Computed values

Calculations on a 5-atom In cluster on bare InP(110) (lowest form found, unreacted with the surface) with rev-vdW-DF2 (remark: the same calculation in r2SCAN+rVV10 missed its lab check; the flat form isn't level) yield a binding energy per atom against isolated adatoms (positive if bound) of 0.28 eV, an energy to detach one atom as an isolated adatom of 0.27 eV, a binding energy per atom against free atoms (positive if bound) of 2.26 eV and an energy to split into adsorbed clusters of 3 and 2 atoms of 0.57 eV.
Calculations on a 3-atom Zn cluster on TiN(111), with a full layer of O in the places of the next N (lowest form found, unreacted with the surface) with RPBE (remark: the same calculation in r2SCAN+rVV10 missed its lab check; an idealized termination; the flat form isn't level) yield a binding energy per atom against isolated adatoms (positive if bound) of 0.22 eV, an energy to detach one atom as an isolated adatom of 0.62 eV, an energy per atom relative to the bulk metal of 0.51 eV and a binding energy per atom against free atoms (positive if bound) of 0.23 eV.
With r2SCAN+rVV10, we obtain for Mo_3 on clean IrO<sub>2</sub>(110) (lowest-energy structure found, unreacted with the surface) (remark: this method missed its lab check; may include a change of the surface itself; rests on an intact structure that is metastable against reacting with the surface; the thin slab distorts) a binding energy per atom against isolated adatoms (positive if bound) of 0.34 eV, an energy to detach one atom as an isolated adatom of 0.28 eV, an energy per atom relative to the bulk metal of 0.57 eV and a binding energy per atom against free atoms (positive if bound) of 5.42 eV.
Calculations on a 2-atom Nb cluster on Si(111), with one CH3 on each top Si atom (lowest form found, unreacted with the surface) with HSE06+D3(BJ)//r2SCAN+rVV10 (remark: the same calculation in r2SCAN+rVV10 missed its lab check; an atom lies within the surface; includes the cost of raising sunken adatoms to the surface; rests on an intact structure that is metastable against reacting with the surface) yield a binding energy per atom against isolated adatoms (positive if bound) of -0.87 eV and an energy to detach one atom as an isolated adatom of -1.75 eV.
With HSE06+D3(BJ)//r2SCAN+rVV10, we obtain for a 2-atom Sn cluster on a free monolayer of MoS2, with one top S in 16 missing (lowest form found, unreacted with the surface) (remark: the same calculation in r2SCAN+rVV10 missed its lab check; each separated part has a vacancy of its own; the flat form isn't level) a binding energy per atom against isolated adatoms (positive if bound) of -0.41 eV and an energy to detach one atom as an isolated adatom of -0.81 eV.
With PBEsol, we obtain for a 3-atom In cluster on monolayer 1T-HfS2 (lowest form found, unreacted with the surface) (remark: the same calculation in r2SCAN+rVV10 missed its lab check) a binding energy per atom against isolated adatoms (positive if bound) of -0.12 eV, an energy to detach one atom as an isolated adatom of -0.19 eV and a binding energy per atom against free atoms (positive if bound) of 2.38 eV.
With rev-vdW-DF2, we obtain for Ag_2 cluster supported on a MoSe<sub>2</sub> monolayer (lowest-energy structure found, unreacted with the surface) (remark: the same calculation in r2SCAN+rVV10 missed its lab check) a binding energy per atom against isolated adatoms (positive if bound) of 0.53 eV, an energy to detach one atom as an isolated adatom of 1.06 eV, an energy per atom relative to the bulk metal of 1.54 eV and a binding energy per atom against free atoms (positive if bound) of 1.23 eV.
Calculations on Ti_2/β-Si<sub>3</sub>N<sub>4</sub>(0001) (bare surface) (most stable structure found, including reactions with the surface) with r2SCAN+rVV10 (remark: this method missed its lab check; it reacts with the surface, and a lower structure may well be missing; the surface is metastable, as it has a lower form) yield a binding energy per atom against isolated adatoms (positive if bound) of -0.46 eV and an energy per atom relative to the bulk metal of -1.85 eV.
Calculations on Sb_3 on clean GaAs(110) (lowest-energy structure found, unreacted with the surface) with r2SCAN+rVV10 (remark: this method missed its lab check) yield a binding energy per atom against isolated adatoms (positive if bound) of 0.62 eV, an energy to detach one atom as an isolated adatom of 1.01 eV and a binding energy per atom against free atoms (positive if bound) of 2.53 eV.
With RPBE, we obtain for Sb_6 on clean TaC(100) (lowest-energy structure found, unreacted with the surface) (remark: the same calculation in r2SCAN+rVV10 missed its lab check) a binding energy per atom against isolated adatoms (positive if bound) of -0.19 eV, an energy to detach one atom as an isolated adatom of -0.29 eV, a binding energy per atom against free atoms (positive if bound) of 2.43 eV, an energy to split into adsorbed clusters of 4 and 2 atoms of 0.27 eV and an energy to split into adsorbed clusters of 3 and 3 atoms of 0.44 eV.
With rev-vdW-DF2, we obtain for a supported Bi2 cluster on the bare (10-10) facet of ZnO in the wurtzite (B4) structure (lowest-energy structure found, unreacted with the surface) (remark: the same calculation in r2SCAN+rVV10 missed its lab check) a binding energy per atom against isolated adatoms (positive if bound) of 0.73 eV, an energy to detach one atom as an isolated adatom of 1.45 eV and a binding energy per atom against free atoms (positive if bound) of 2.49 eV.
Calculations on a 3-atom Mn cluster on θ-TaN(0001), with a full layer of NH in the places of the next N (lowest form found, unreacted with the surface) with PBEsol (remark: the same calculation in r2SCAN+rVV10 missed its lab check; rests on an intact structure that is metastable against reacting with the surface; an idealized termination) yield a binding energy per atom against isolated adatoms (positive if bound) of 0.12 eV, an energy to detach one atom as an isolated adatom of 0.43 eV and a binding energy per atom against free atoms (positive if bound) of 3.11 eV.
Calculations on Bi_3 cluster on the clean W-terminated WC(0001) surface (lowest-energy structure found, unreacted with the surface) with PBEsol (remark: the same calculation in r2SCAN+rVV10 missed its lab check) yield a binding energy per atom against isolated adatoms (positive if bound) of 0.11 eV, an energy to detach one atom as an isolated adatom of 0.29 eV and a binding energy per atom against free atoms (positive if bound) of 4.54 eV.
With PBEsol, we obtain for a 4-atom Mg cluster on hydroxylated monoclinic HfO2(-111), with 2.3 terminal OH and 2.3 bridging OH per nm² (lowest form found, unreacted with the surface) (remark: the same calculation in r2SCAN+rVV10 missed its lab check) a binding energy per atom against isolated adatoms (positive if bound) of 0.40 eV, an energy to detach one atom as an isolated adatom of 0.71 eV, an energy per atom relative to the bulk metal of 0.66 eV, a binding energy per atom against free atoms (positive if bound) of 1.05 eV and an energy to split into adsorbed clusters of 2 and 2 atoms of 0.73 eV.
Calculations on Nb_6 on the (101) surface of α-cristobalite SiO<sub>2</sub> bearing 4.9 F atoms per nm² (lowest-energy structure found, unreacted with the surface) with rev-vdW-DF2 (remark: the same calculation in r2SCAN+rVV10 missed its lab check; rests on an intact structure that is metastable against reacting with the surface) yield a binding energy per atom against isolated adatoms (positive if bound) of 4.31 eV, an energy to detach one atom as an isolated adatom of 5.33 eV, an energy per atom relative to the bulk metal of 2.58 eV, an energy to split into adsorbed clusters of 4 and 2 atoms of 5.59 eV and an energy to split into adsorbed clusters of 3 and 3 atoms of 5.65 eV.
Calculations on a cluster of 3 Ir atoms on W(110) precovered with 0.5 ML of O at threefold sites in a (2×1) pattern (most stable structure found, including reactions with the surface) with r2SCAN+rVV10 (remark: this method missed its lab check; may include a change of the surface itself; it reacts with the surface, and a lower structure may well be missing) yield a binding energy per atom against isolated adatoms (positive if bound) of 0.07 eV.
Calculations on Mn_6 cluster adsorbed on Mo(110) (lowest-energy structure found, unreacted with the surface) with r2SCAN+rVV10 (remark: this method missed its lab check) yield a binding energy per atom against isolated adatoms (positive if bound) of 0.30 eV, an energy to detach one atom as an isolated adatom of 0.43 eV, a binding energy per atom against free atoms (positive if bound) of 3.61 eV, an energy to split into adsorbed clusters of 4 and 2 atoms of 0.67 eV and an energy to split into adsorbed clusters of 3 and 3 atoms of 0.74 eV.
Calculations on a 4-atom Sn cluster on Ir(111) (lowest form found, unreacted with the surface) with RPBE (remark: the same calculation in r2SCAN+rVV10 missed its lab check) yield a binding energy per atom against isolated adatoms (positive if bound) of 0.00 eV, an energy to detach one atom as an isolated adatom of -0.07 eV, a binding energy per atom against free atoms (positive if bound) of 4.07 eV and an energy to split into adsorbed clusters of 2 and 2 atoms of -0.11 eV.
Calculations on Nb_3 on Ru(0001) with every fcc hollow filled by H (lowest-energy structure found, unreacted with the surface) with RPBE (remark: the same calculation in r2SCAN+rVV10 missed its lab check; rests on an intact structure that is metastable against reacting with the surface) yield a binding energy per atom against isolated adatoms (positive if bound) of 0.06 eV, an energy to detach one atom as an isolated adatom of 0.55 eV, an energy per atom relative to the bulk metal of 1.57 eV and a binding energy per atom against free atoms (positive if bound) of 4.82 eV.
With PBEsol, we obtain for Nb_2 on clean ZrN(100) (lowest-energy structure found, unreacted with the surface) (remark: the same calculation in r2SCAN+rVV10 missed its lab check) a binding energy per atom against isolated adatoms (positive if bound) of 1.15 eV, an energy to detach one atom as an isolated adatom of 2.29 eV and an energy per atom relative to the bulk metal of 2.00 eV.
With RPBE, we obtain for a cluster of 3 palladium atoms on the bare (001) face of C54 TiSi<sub>2</sub> (most stable structure found, including reactions with the surface) (remark: the same calculation in r2SCAN+rVV10 missed its lab check; may include a change of the surface itself; it reacts with the surface, and a lower structure may well be missing; the thin slab distorts; the surface is metastable, as it has a lower form) a binding energy per atom against isolated adatoms (positive if bound) of -0.20 eV and a binding energy per atom against free atoms (positive if bound) of 3.92 eV.
With PBEsol, we obtain for Mn_3 cluster adsorbed on Cu(100) (lowest-energy structure found, unreacted with the surface) (remark: the same calculation in r2SCAN+rVV10 missed its lab check) a binding energy per atom against isolated adatoms (positive if bound) of 0.32 eV, an energy to detach one atom as an isolated adatom of 0.52 eV and a binding energy per atom against free atoms (positive if bound) of 3.36 eV.
Calculations on W_5 on clean GaN(10-10) (lowest-energy structure found, unreacted with the surface) with PBEsol (remark: the same calculation in r2SCAN+rVV10 missed its lab check; the intact adatom is only metastable; a larger cell may hold a lower, longer shape; rests on an intact structure that is metastable against reacting with the surface) yield a binding energy per atom against isolated adatoms (positive if bound) of 1.52 eV and an energy to detach one atom as an isolated adatom of 2.34 eV.
Calculations on Bi_5 cluster adsorbed on Pt(111) (lowest-energy structure found, unreacted with the surface) with PBEsol (remark: the same calculation in r2SCAN+rVV10 missed its lab check; a larger cell may hold a lower, longer shape) yield a binding energy per atom against isolated adatoms (positive if bound) of -0.42 eV, an energy to detach one atom as an isolated adatom of -0.79 eV, a binding energy per atom against free atoms (positive if bound) of 4.37 eV and an energy to split into adsorbed clusters of 3 and 2 atoms of -0.78 eV.